Simulation summary

Q: What does DFT-r2SCAN give for a monoclinic Sc₃ZrO(010) slab (Cm)?
A: The specific surface energy is 1.51 J/m².

Q: What does DFT-r2SCAN give for a tetragonal Ni₃Pt₄(107) slab (I4/mmm)?
A: The specific surface energy is 1.76 J/m².

Task: estimate the r2SCAN+rVV10 result for HfV6Te8 (P-3m1).
Answer: D_calc 6.89 g cm⁻³, decomposition energy (negative if stable) 20 meV per atom and cohesion energy 4.44 eV atom⁻¹

Q: What does DFT-HSE06 give for CuNiF7 (C2/c)?
A: The theoretical lowest direct bandgap is 1.81 eV.

Q: What does r2SCAN+rVV10 give for monoclinic Cr₂IrSe₅ (C2/c)?
A: The D_calc is 7.75 g cm⁻³, the decomposition energy (negative if stable) is 154 meV per atom, the cohesion energy is 4.10 eV atom⁻¹ and the density of states at the Fermi level is 0.40 per eV per atom.

Task: estimate the r2SCAN+U result for triclinic Ca₄TiO₅ (P1).
Answer: theoretical Eg 0.96 eV

Task: estimate the DFT-r2SCAN result for Mn3FeGe3 (P4/nmm).
Answer: enthalpy of formation 0.00 eV atom⁻¹

Task: estimate the DFT-r2SCAN result for monoclinic CaTi₂Te₅ (C2/m).
Answer: magnetic moment 0.00 μ_B/atom

Task: estimate the r2SCAN+rVV10 result for triclinic Ag₂InSbO₆ (P1̄) (remark: the magnetic order is undecided).
Answer: maximum on-site magnetic moment 0.19 μ_B, Js 0.01 T, magnitude of the spin polarization at the Fermi level 1 % and energetic preference for ferromagnetism over the lowest-lying alternative ordering -2 meV per magnetic atom

Q: What does r2SCAN+rVV10 give for triclinic ordered ZnSnAs₁.₅P₀.₅ (P1)?
A: The decomposition energy (negative if stable) is 2 meV per atom.

Q: What does DFT-r2SCAN give for the (101) surface of K2Na7Sb3 (I4/mmm)?
A: The specific surface energy is 0.38 J/m².

Task: estimate the DFT-PBEsol result for cubic Ti₃FeN (Pm3̄m).
Answer: maximum on-site magnetic moment 2.22 μ_B, Js 0.33 T, magnitude of the spin polarization at the Fermi level 18 % and energetic preference for ferromagnetism over the lowest-lying alternative ordering 31 meV per magnetic atom